{"formula": "loss of N(CH3)2 from Al(N(CH3)2)2(EtCp)* to give Al(N(CH3)2)(EtCp)* and N(CH3)2* on the mixed Al/Ru termination of RuAl(110)", "xc": "harmonic transition-state theory on r²SCAN+rVV10//rev-vdW-DF2", "remark": "the same calculation in rev-vdW-DF2 missed its lab check on barriers; an adsorbate's ring lies on the surface, and has nearly left its metal; the slab's lower magnetic state isn't used", "log10 of the forward rate coefficient in s⁻¹ at 200 °C": -0.1, "log10 of the forward rate coefficient in s⁻¹ at 300 °C": 2.4, "log10 of the forward rate coefficient in s⁻¹ at 400 °C": 4.1, "300 °C reverse rate constant per site at unit coverages, log10(k/s⁻¹)": 6.8}
{"formula": "N diffusion along the coincidence interface of Ir(111) with N-terminated WC-type TaN(0001)", "case": "matched at 16:13 surface cells, rotated by 13.9°, TaN strained by 2.7% and 2.7%", "xc": "DFT (PBEsol)", "remark": "the same calculation in r2SCAN missed its lab check; an idealized interface; some host atoms leave their sites in the lowest form", "[-101] diffusion activation energy, migration plus any defect formation [eV]": 1.19, "[1-21] diffusion activation energy, migration plus any defect formation [eV]": 1.19, "activation energy difference relative to bulk diffusion, along the easiest direction [eV]": -0.92, "activation energy in the easiest direction minus the bulk value, plus the segregation energy [eV]": -2.58}